Computed values

When an O vacancy with added N near the interface of amorphous Al2O3 on bixbyite In2O3(001) (7.3 Å into the bixbyite In2O3 from interface 1) is calculated with r2SCAN meta-GGA (remark: one site in one model; includes a wider rearrangement of the stack; not checked against measurements), the N binding energy E_b (vs. free atom, E_F at the bixbyite In2O3 VBM, positive = bound) is 1.95 eV.